Fe2Co3Al intermetallic in P-3m1, trigonal
functional: MACE-MPA-0 (machine-learned potential)
elastic constant C44: 91.41 GPa
Poisson's ratio (Hill average): 0.288
longitudinal speed of sound in a polycrystal: 6.880 km/s
transverse speed of sound in a polycrystal: 3.751 km/s
elastic Debye temperature: 549.0 K

magnesium titanium nitride MgTiN2 in I4_1/amd, tetragonal
functional: PET-MAD-S 1.6 (machine-learned potential)
elastic constant C44: 186.4 GPa
Poisson's ratio (Hill average): 0.175
longitudinal speed of sound in a polycrystal: 10.00 km/s
transverse speed of sound in a polycrystal: 6.280 km/s
elastic Debye temperature: 963.6 K

Zr6Zn7 intermetallic in R-3m, rhombohedral
functional: MACE-MPA-0 (machine-learned potential)
elastic constant C44: 44.21 GPa
Poisson's ratio (Hill average): 0.303
longitudinal speed of sound in a polycrystal: 4.529 km/s
transverse speed of sound in a polycrystal: 2.407 km/s
elastic Debye temperature: 306.0 K

MgBeGe2P4 in I-4
functional: PET-OMat-S (machine-learned potential)
elastic constant C44: 53.56 GPa
Poisson's ratio (Hill average): 0.253
longitudinal speed of sound in a polycrystal: 6.387 km/s
transverse speed of sound in a polycrystal: 3.672 km/s
elastic Debye temperature: 446.6 K

Al5Ga3N4As4 in R3m, rhombohedral
functional: PET-MAD-S 1.6 (machine-learned potential)
elastic constant C44: 48.66 GPa
Poisson's ratio (Hill average): 0.282
Vickers hardness (empirical estimate): 8.137 GPa
longitudinal speed of sound in a polycrystal: 6.261 km/s
transverse speed of sound in a polycrystal: 3.452 km/s
elastic Debye temperature: 454.0 K